* (310)-oriented monoclinic Ni7Sb2 surface in C2/m: learned potential, on a structure that it relaxed and DFT didn't ΔE_ads of C* (MLFF energy, MLFF-optimised geometry) 1.99 eV, ΔE_ads of O* (MLFF energy, MLFF-optimised geometry) 0.21 eV, MLIP adsorption energy difference (C minus O) at MLIP-optimized geometries 1.77 eV
* (101)-oriented orthorhombic GaPtY surface in Pnma: learned potential, on a structure that it relaxed and DFT didn't ΔE_ads of C* (MLFF energy, MLFF-optimised geometry) 2.22 eV, ΔE_ads of O* (MLFF energy, MLFF-optimised geometry) -2.09 eV, MLIP adsorption energy difference (C minus O) at MLIP-optimized geometries 4.31 eV
* Sc2Ir3Ge in P63/mmc, (0001) surface: PET-MAD, on a structure that it relaxed and DFT didn't ΔE_ads of C* (MLFF energy, MLFF-optimised geometry) 1.57 eV
* (111)-oriented orthorhombic Ru2LaB2 surface in Fddd: PET-MAD, on a structure that it relaxed and DFT didn't ΔE_ads of C* (MLFF energy, MLFF-optimised geometry) 1.93 eV